ordered Cs2Te0.5Se0.5 in #123 | r2SCAN+rVV10 | rms thermal displacement of Cs atoms parallel to c at 298 K: 0.190 angstrom | root-mean-square displacement of cesium perpendicular to the c axis at 298 K: 0.193 angstrom | rms thermal displacement of Te atoms parallel to c at 298 K: 0.176 angstrom | root-mean-square displacement of tellurium perpendicular to the c axis at 298 K: 0.185 angstrom | rms thermal displacement of Se atoms parallel to c at 298 K: 0.180 angstrom | root-mean-square displacement of selenium perpendicular to the c axis at 298 K: 0.178 angstrom
InBiCa2O6 in #14 | r2SCAN meta-GGA | root-mean-square displacement of indium atoms along a at 298 K: 0.066 angstrom | rms displacement u_rms of In along [010] at T = 298 K: 0.062 angstrom | rms thermal displacement of In atoms parallel to c at 298 K: 0.063 angstrom | root-mean-square displacement of oxygen atoms along a at 298 K: 0.091 angstrom | rms displacement u_rms of O along [010] at T = 298 K: 0.090 angstrom | rms thermal displacement of O atoms parallel to c at 298 K: 0.098 angstrom